crystal & space group & case & functional & remark & result \\
\hline
Co$_2$Pt$_2$NiAl & C2/m & 120° spiral spin structure & DFT (PBEsol) & - & D(E) averaged from about 0.4 eV below to about 0.4 eV above E$_F$ 1.464 states/eV per atom; largest single-site spin moment (m$_{max}$) 1.035 Bohr magnetons \\
FeCu$_3$C$_6$N$_6$ & P-31m & - & r2SCAN meta-GGA & - & D(E) averaged from about 0.4 eV below to about 0.4 eV above E$_F$ 0.357 states/eV per atom; electron spin polarization in an energy window around E$_F$ -67.22 %; largest single-site spin moment (m$_{max}$) 0.422 Bohr magnetons \\
MnCo$_2$Al & P4/mmm & - & DFT (PBEsol) & doubtful: the average over energy may be far from the value at the Fermi level itself, and can even change the other way & D(E) averaged from about 0.4 eV below to about 0.4 eV above E$_F$ 0.608 states/eV per atom \\
Pd$_3$NiSn$_2$Sb$_6$ & R-3 & - & DFT (PBEsol) & - & D(E) averaged from about 0.4 eV below to about 0.4 eV above E$_F$ 0.434 states/eV per atom \\
ZrNbZn$_6$ & Cmmm & P4/mmm ordered phase & r2SCAN meta-GGA & - & D(E) averaged from about 0.4 eV below to about 0.4 eV above E$_F$ 0.483 states/eV per atom \\
FeCo3Pd & P1 & Cm order & r2SCAN meta-GGA & - & D(E) averaged from about 0.4 eV below to about 0.4 eV above E$_F$ 0.845 states/eV per atom; electron spin polarization in an energy window around E$_F$ -69.79 %; largest single-site spin moment (m$_{max}$) 3.049 Bohr magnetons \\
In4CuO7 & C2/m & at 16 GPa & r²SCAN+SOC & - & D(E) averaged from about 0.4 eV below to about 0.4 eV above E$_F$ 0.060 states/eV per atom \\
VCrB2 & P-1 & - & DFT-LDA & - & D(E) averaged from about 0.4 eV below to about 0.4 eV above E$_F$ 0.531 states/eV per atom \\
Rb$_2$AgHoF$_6$ & P4/mmm & - & DFT (PBEsol) & - & D(E) averaged from about 0.4 eV below to about 0.4 eV above E$_F$ 0.499 states/eV per atom; electron spin polarization in an energy window around E$_F$ -90.49 %; largest single-site spin moment (m$_{max}$) 3.725 Bohr magnetons; energy difference ΔE with respect to the I4/m ordered configuration 32.99 meV/atom \\
Fe$_2$Co$_5$Ni$_5$ & C2/m & - & HSE06 hybrid DFT & - & D(E) averaged from about 0.4 eV below to about 0.4 eV above E$_F$ 0.283 states/eV per atom; electron spin polarization in an energy window around E$_F$ -27.21 %; largest single-site spin moment (m$_{max}$) 3.329 Bohr magnetons \\
HfZn$_3$AlGa$_2$ & C2/m & C2/m site ordering, fraction of unlike pairs = 33% & HSE06 hybrid DFT & - & D(E) averaged from about 0.4 eV below to about 0.4 eV above E$_F$ 0.219 states/eV per atom \\
Co$_4$RhVS$_8$ & R3m & - & r2SCAN meta-GGA & - & D(E) averaged from about 0.4 eV below to about 0.4 eV above E$_F$ 0.615 states/eV per atom \\